Computed values

I2InTl (space group Amm2); r2SCAN+rVV10; shear modulus: 9.2 GPa; Young modulus: 23.8 GPa; Poisson's ratio σ: 0.29; crystallographic density Dx: 6.38 g/cm³; bulk modulus −V(∂P/∂V): 18.8 GPa; universal anisotropy factor AU: 2.0